Simulation summary

[HISS] Ba-Ni-Ga compound BaNi₄Ga₆ [#187], neutral Ni vacancy (VNi) (8-fold site), 33-site supercell: mean density of states in a window of roughly ±0.4 eV centred on E_F = 0.315 states/eV per atom
[DFT-LDA] Mg-Y-Zn compound Mg₄Y₅Zn [#123], (101) surface plane, 10.8 Å thick: work function Φ = 3.3 eV
[GGA-PBEsol] Pd-Cu-Sn compound Pd₄CuSn [#12]: mean density of states in a window of roughly ±0.4 eV centred on E_F = 0.479 states/eV per atom
[MACE-MPA-0 (machine-learned potential)] Ta-Nb compound Ta₄Nb₅ [#139]: elastic tensor component C44 = 7.72 GPa, Poisson's ratio (Voigt–Reuss–Hill average) = 0.454, polycrystalline longitudinal sound velocity = 4.056 km/s, shear sound speed (polycrystalline) = 1.182 km/s, Debye temperature Θ_D from the average sound velocity = 152.2 K
[r²SCAN-L] Y-Pt-Ga compound YPt₂Ga [#194]: mean density of states in a window of roughly ±0.2 eV centred on E_F = 0.509 states/eV per atom
[r²SCAN-L] Sr₂CaPd₄Sb₃ (strontium calcium palladium antimonide) [#21], Au replacing Pd (AuPd) (site 2 of 3), 1/12 substitution: mean density of states in a window of roughly ±0.4 eV centred on E_F = 0.435 states/eV per atom
[MS-PBEl] orthorhombic copper germanate, Mg replacing Cu (MgCu), x_Mg = 12.5% (remark: not the ground state; doubtful: the moment doesn't fit the electron count, so bands are partly filled on this k-mesh): total magnetic moment per cell = 5.958 μ_B, largest on-site spin moment = 0.701 μ_B
[DFT-LDA] NbMo₃SSe₇ [#156]: mean density of states in a window of roughly ±0.4 eV centred on E_F = 0.224 states/eV per atom
[PBEsol+DMFT] Fe-Co compound FeCo₇ [#187]: maximum long-time d-shell magnetic moment in the paramagnetic phase = 1.597 μ_B, max. instantaneous d moment = 2.322 μ_B, ratio of the quasiparticle effective mass to the band mass = 2.232
[DFT-LDA] TiV₂Se₆ (titanium vanadium selenide), 2D form: mean density of states in a window of roughly ±0.4 eV centred on E_F = 0.582 states/eV per atom, spin polarization P close to the Fermi level = 18.54 %, largest on-site spin moment = 0.711 μ_B
[PET-OMat-S (machine-learned potential)] Co₃Sn₂Se₂ (cobalt tin selenide) [#166], I replacing Se (ISe), 1/8 substitution: energy of substitution = 1.6 eV
[r²SCAN] Ti₅Nb₃CN₇ [#8], Mo replacing Nb (MoNb) (site 2 of 2), 1/6 substitution: mean density of states in a window of roughly ±0.4 eV centred on E_F = 0.391 states/eV per atom
[r²SCAN] In2AlAs2Sb [C2/m]: mean density of states in a window of roughly ±0.4 eV centred on E_F = 0.396 states/eV per atom
[r²SCAN] Rb2CuTaSe4 [Fddd], (010) surface, 10.4 Å film: E_vac − E_CBM = 3.1 eV
[GGA-PBEsol] CaVAs₂O₈ [#12]: bulk modulus B = 65 GPa
[DFT-LDA] K₂S₂O₅ [#11], (010) surface plane, 12.3 Å thick: ionization potential (IP) = 5.6 eV
[PET-OMat-S (machine-learned potential)] Ba-Au-Ga compound BaAu₃Ga₂ [#191], neutral Au vacancy (VAu), 36-atom supercell, elemental reference states: E_f = 0.7 eV
[HSE] In₃GaSe₃S, 2D form (remark: doubtful): ionization potential (IP) = 6.4 eV
[rVV10] Hf₆Co₄Si₃Ge₃ [#38]: mean density of states in a window of roughly ±0.4 eV centred on E_F = 0.732 states/eV per atom
[GGA-PBEsol] Ti-Pt-Zn compound Ti₂Pt₃Zn [#12]: softest optical mode frequency at q = 0 (negative if unstable) = 61.21 1/cm
[SCAN] Na₂LiTaS₄ (sodium lithium tantalum sulfide) [#111], neutral Li vacancy (VLi), 32-atom supercell, elemental reference states (remark: doubtful: it includes the strain energy of another functional's geometry): E_f = 4.1 eV
[r²SCAN+D3(BJ)] HfTaNb₂S₈ (hafnium tantalum niobium sulfide) [#12], 2D form, 2 layers thick: cleavage energy E_cl = 0.5 J m-2
[HSE] ZnSnAsSb [#24]: calculated widest DOS gap near the Fermi level E_F = 0.335 eV, calculated energy separation between the highest filled and lowest empty states = 0.335 eV
[HSE] tungsten tetraboride (WB₄) [#194], (10-10) surface plane, 5.1 Å thick: calculated VBM–CBM gap = 0.0 eV